DFT results

According to the Boltzmann equation for a metal (on r2SCAN's electron-phonon coupling, with PBEsol's spin-orbit correction), intermetallic Ca2GaSn (Amm2) has a r2SCAN electron mean free path at 300 K, including any spin-orbit correction of 10.4 nm, a ρ_ph(300 K) of 38.03 μΩ·cm, a r2SCAN square-wire resistivity ρ (w = 8 nm, T = 300 K, any SOC correction included) of 31.7 μΩ·cm, a Drude momentum relaxation time of electrons at 300 K in r2SCAN, with any spin-orbit coupling correction included of 19.6 fs, a ρ_max/ρ_min over directions (r2SCAN, SOC-corrected where applicable) of 8.43 and a ρ_ph(300 K) along the best-conducting direction (r2SCAN, SOC-corrected where applicable) of 16.55 μΩ·cm. At the the Boltzmann equation for a metal (on r2SCAN's electron-phonon coupling, with PBEsol's spin-orbit correction) level, Th5C (thorium carbide) (R-3m) shows a r2SCAN electron mean free path at 300 K, including any spin-orbit correction of 2.9 nm, a phonon contribution to the electrical resistivity at 300 K at the r2SCAN level, with any spin-orbit coupling (SOC) correction included of 45.22 μΩ·cm, a r2SCAN square-wire resistivity ρ (w = 8 nm, T = 300 K, any SOC correction included) of 50.3 μΩ·cm, a Drude momentum relaxation time of electrons at 300 K in r2SCAN, with any spin-orbit coupling correction included of 5.9 fs, a ρ_max/ρ_min over directions (r2SCAN, SOC-corrected where applicable) of 1.50 and a ρ_ph(300 K) along the best-conducting direction (r2SCAN, SOC-corrected where applicable) of 40.18 μΩ·cm. At the phonons alone in r2SCAN, at 300 K level, Pd4As3Se5 (R3) shows a r2SCAN electron mean free path at 300 K, including any spin-orbit correction of 6.4 nm and a phonon contribution to the electrical resistivity at 300 K at the r2SCAN level, with any spin-orbit coupling (SOC) correction included of 50.39 μΩ·cm. At the phonons alone in r2SCAN, at 300 K level, Ti2C (Fd-3m) shows a r2SCAN electron mean free path at 300 K, including any spin-orbit correction of 9.5 nm and a phonon contribution to the electrical resistivity at 300 K at the r2SCAN level, with any spin-orbit coupling (SOC) correction included of 27.22 μΩ·cm. According to the Boltzmann equation for a metal (on r2SCAN's electron-phonon coupling, with PBEsol's spin-orbit correction), Hf2ZnC (hafnium zinc carbide) (Cmcm) has a r2SCAN electron mean free path at 300 K, including any spin-orbit correction of 6.7 nm, a ρ_ph(300 K) of 31.47 μΩ·cm, a r2SCAN square-wire resistivity ρ (w = 8 nm, T = 300 K, any SOC correction included) of 34.9 μΩ·cm, a Drude momentum relaxation time of electrons at 300 K in r2SCAN, with any spin-orbit coupling correction included of 11.5 fs, a ρ_max/ρ_min over directions (r2SCAN, SOC-corrected where applicable) of 2.23 and a ρ_ph(300 K) along the best-conducting direction (r2SCAN, SOC-corrected where applicable) of 24.20 μΩ·cm. At the phonons alone in r2SCAN, at 300 K level, Ni2PdSi (nickel palladium silicide) (Cmcm) shows a r2SCAN electron mean free path at 300 K, including any spin-orbit correction of 9.8 nm and a ρ_ph(300 K) of 11.10 μΩ·cm. According to phonons alone in r2SCAN, at 300 K, AgZn7 (Fm-3m) has a r2SCAN electron mean free path at 300 K, including any spin-orbit correction of 11.9 nm and a ρ_ph(300 K) of 7.04 μΩ·cm. According to the Boltzmann equation for a metal (on r2SCAN's electron-phonon coupling, with PBEsol's spin-orbit correction), ScMg3Au2 (Pmc21) has a r2SCAN electron mean free path at 300 K, including any spin-orbit correction of 5.2 nm, a phonon contribution to the electrical resistivity at 300 K at the r2SCAN level, with any spin-orbit coupling (SOC) correction included of 38.32 μΩ·cm, a r2SCAN square-wire resistivity ρ (w = 8 nm, T = 300 K, any SOC correction included) of 35.7 μΩ·cm, a Drude momentum relaxation time of electrons at 300 K in r2SCAN, with any spin-orbit coupling correction included of 10.2 fs, a ratio of the largest to the smallest principal resistivity of 2.38 and a phonon-limited resistivity along the most conductive direction at 300 K of 26.01 μΩ·cm. At the phonons alone in r2SCAN, at 300 K level, NaCl-type yttrium arsenide shows a r2SCAN electron mean free path at 300 K, including any spin-orbit correction of 27.7 nm and a ρ_ph(300 K) of 38.22 μΩ·cm. At the the Boltzmann equation for a metal (on r2SCAN's electron-phonon coupling, with PBEsol's spin-orbit correction) level, Zr5AlSb3 (P63/mcm) shows a r2SCAN electron mean free path at 300 K, including any spin-orbit correction of 5.6 nm, a phonon contribution to the electrical resistivity at 300 K at the r2SCAN level, with any spin-orbit coupling (SOC) correction included of 71.32 μΩ·cm, a r2SCAN square-wire resistivity ρ (w = 8 nm, T = 300 K, any SOC correction included) of 83.7 μΩ·cm, an electron momentum relaxation time at 300 K (Drude model) of 14.83 fs, a ρ_max/ρ_min over directions (r2SCAN, SOC-corrected where applicable) of 1.51 and a ρ_ph(300 K) along the best-conducting direction (r2SCAN, SOC-corrected where applicable) of 55.21 μΩ·cm. At the the Boltzmann equation for a metal (on r2SCAN's electron-phonon coupling, with PBEsol's spin-orbit correction) level, CuSb3 (copper antimonide) (R-3m) shows a r2SCAN electron mean free path at 300 K, including any spin-orbit correction of 4.6 nm, a phonon contribution to the electrical resistivity at 300 K at the r2SCAN level, with any spin-orbit coupling (SOC) correction included of 20.92 μΩ·cm, a r2SCAN square-wire resistivity ρ (w = 8 nm, T = 300 K, any SOC correction included) of 26.5 μΩ·cm, a Drude momentum relaxation time of electrons at 300 K in r2SCAN, with any spin-orbit coupling correction included of 3.6 fs, a ρ_max/ρ_min over directions (r2SCAN, SOC-corrected where applicable) of 1.43 and a ρ_ph(300 K) along the best-conducting direction (r2SCAN, SOC-corrected where applicable) of 16.72 μΩ·cm. At the phonons alone in r2SCAN, at 300 K level, molybdenum triboride (R-3m) shows a r2SCAN electron mean free path at 300 K, including any spin-orbit correction of 17.4 nm and a ρ_ph(300 K) of 19.83 μΩ·cm. According to phonons alone in r2SCAN, at 300 K, rocksalt zirconium mononitride has a r2SCAN electron mean free path at 300 K, including any spin-orbit correction of 4.8 nm and a ρ_ph(300 K) of 14.45 μΩ·cm. Experiment gives it a resistivity of 20 μΩ cm (ceramic). At the phonons alone in r2SCAN, at 300 K level, BaPdSi (barium palladium silicide) (P213) shows a r2SCAN electron mean free path at 300 K, including any spin-orbit correction of 12.4 nm and a ρ_ph(300 K) of 38.85 μΩ·cm. According to phonons alone in r2SCAN, at 300 K, MgZr5N6 (magnesium zirconium nitride) (C2/m) has a r2SCAN electron mean free path at 300 K, including any spin-orbit correction of 5.3 nm and a phonon contribution to the electrical resistivity at 300 K at the r2SCAN level, with any spin-orbit coupling (SOC) correction included of 23.49 μΩ·cm. At the the Boltzmann equation for a metal (on r2SCAN's electron-phonon coupling, with PBEsol's spin-orbit correction) level, TaFeP (tantalum iron phosphide) (Pnma) shows a r2SCAN electron mean free path at 300 K, including any spin-orbit correction of 7.9 nm, a ρ_ph(300 K) of 52.41 μΩ·cm, a r2SCAN square-wire resistivity ρ (w = 8 nm, T = 300 K, any SOC correction included) of 79.8 μΩ·cm, a Drude momentum relaxation time of electrons at 300 K in r2SCAN, with any spin-orbit coupling correction included of 29.6 fs, a ρ_max/ρ_min over directions (r2SCAN, SOC-corrected where applicable) of 1.54 and a ρ_ph(300 K) along the best-conducting direction (r2SCAN, SOC-corrected where applicable) of 41.95 μΩ·cm.